When a 2D sheet of ordered W$_{0.5}$Mo$_{0.5}$SSe (P2/m) (3-layer stack) is calculated with optB86b-vdW (remark: doubtful), the VBM depth below vacuum is 5.55 eV.

We ran r²SCAN on ordered GeS$_{0.5}$Te$_{0.5}$(110) surface (P2$_1$/m) (film thickness 13.1 Å) and found that its VBM depth below vacuum is 5.00 eV.

When GeO$_6$ScTa(100) surface (P4$_2$nm) (film thickness 7.0 Å) is calculated with HSEsol, the VBM depth below vacuum is 8.77 eV.

We ran HSE12s on a 2D sheet of ClSbSe (P2$_1$/m) (3-layer stack) and found that its VBM depth below vacuum is 6.49 eV.

We ran r²SCAN on Ca$_2$N$_2$Sr(11$\bar{2}$0) surface (P$\bar{3}$m1) (film thickness 9.8 Å) and found that its VBM depth below vacuum is 2.86 eV.

When ordered In$_{0.2}$Ga$_{0.8}$P(11$\bar{2}$0) surface (R3m) (film thickness 3.9 Å) is calculated with HSE06, the VBM depth below vacuum is 6.05 eV.

We ran LDA on gallium(II) sulfide(001) surface (Pnnm) (film thickness 10.9 Å) and found that its VBM depth below vacuum is 5.57 eV. Experiment gives GaS (P63/mmc) an ionisation energy of 6.5 eV.

When the (100) surface of Bi2Se3 (P21/m) (7.2 Å film) is calculated with PBEsol, the VBM depth below vacuum is 5.64 eV.

When a (010)-oriented slab of Pb$_3$Se$_5$Sn$_2$ (~9 Å thick ({100} of the parent cubic lattice), outermost Sn replaced by Ge) is calculated with PBEsol, the VBM depth below vacuum is 4.49 eV.

We ran PBEsol on the (10-10) surface of Zn3S2Se (P31m) (5.8 Å film) and found that its VBM depth below vacuum is 6.15 eV.

When orthorhombic bismuth ferrite(001) surface (film thickness 10.7 Å) is calculated with HSE06 (remark: not the ground state; doubtful), the VBM depth below vacuum is 4.90 eV.

We ran r²SCAN+SOC on a sheet of W2S3Te (C2/m) (4 layers) and found that its VBM depth below vacuum is 4.33 eV.